tetragonal GaMgY2 in P4/mmm, tetragonal by r²SCAN → interband imaginary permittivity ε″ at 3 eV 12, interband imaginary permittivity ε″ at 5 eV 5.1
NiAs-type scandium monotelluride by r2SCAN+rVV10 (remark: metallic, and in good metals electrons carry most of the heat) → Wiedemann–Franz estimate of the electron thermal conductivity in r2SCAN at room temperature 17 W/(m·K), Pugh ratio (K/G) 1.81, longitudinal wave velocity 4.64 km/s, speed of sound (transverse waves) 2.62 km/s, mean sound velocity v_m 2.91 km/s, Debye characteristic temperature 295 K, κ_min 0.64 W/(m·K)
orthorhombic TlLiNa2Cl4 in Cmcm, orthorhombic by r2SCAN with spin–orbit coupling → spin-orbit-induced spin splitting in the valence band 0.00 meV, VB spin-splitting coefficient α 0.00 eV Å, conduction-band spin splitting 0.00 meV, conduction-band spin-splitting coefficient α 0.00 eV Å
monoclinic PdNi3Te8 in C2/m, monoclinic by r2SCAN+rVV10 → Fermi-level DOS projected onto Ni 3d orbitals (per eV per Ni atom) 0.43, Fermi-level DOS projected onto Pd 4d orbitals (per eV per Pd atom) 0.20, Fermi-level DOS projected onto Te 5s orbitals (per eV per Te atom) 0.013, Fermi-level DOS projected onto Te 5p orbitals (per eV per Te atom) 0.53
Ti2Mn2Ir2ZnAl in P-4m2 by r²SCAN → bulk elastic modulus 165 GPa
monoclinic SmNdTl2Se4 in P2/m, monoclinic by r2SCAN+rVV10 → Bader volume averaged over Tl sites 31.0 Å^3, Bader volume averaged over Nd sites 20.0 Å^3, Bader volume averaged over Sm sites 18.8 Å^3, Bader volume averaged over Se sites 34.7 Å^3
monoclinic Cu8Sr8O17 in C2/m, monoclinic by r²SCAN → DOS at E_F 0.21 per eV per atom
LaY2Pt9 in R-3m by r²SCAN → electron occupation of the 5d subshell per lanthanum atom 2.1, DOS-weighted average of E − E_F over occupied La 5d states -3.20 eV, electron occupation of the 4f subshell per lanthanum atom 0.2, DOS-weighted average of E − E_F over occupied La 4f states -2.26 eV, electron occupation of the 4d subshell per yttrium atom 2.0, DOS-weighted average of E − E_F over occupied Y 4d states -3.31 eV
PuCoBC in P4/nmm by r²SCAN → ρλ product along the least favorable axis 34.1 ×10⁻¹⁶ Ω m², spin polarization of the current -46 %
trigonal Ga3ZnSc2 in P3m1, trigonal by r²SCAN → ρλ product along the least favorable axis 51.8 ×10⁻¹⁶ Ω m²
tetragonal Bi4Ag3ScBa2 in P-4m2, tetragonal by r2SCAN+rVV10 → ρλ product along the least favorable axis 145 ×10⁻¹⁶ Ω m², spin polarization of the current -18 %
tetragonal Al4ZnFe3 in P4/mmm, tetragonal by r²SCAN → Fermi-level DOS projected onto Fe 3d orbitals (per eV per Fe atom) 0.81, Fermi-level DOS projected onto Zn 3d orbitals (per eV per Zn atom) 0.015, Fermi-level DOS projected onto Al 3p orbitals (per eV per Al atom) 0.15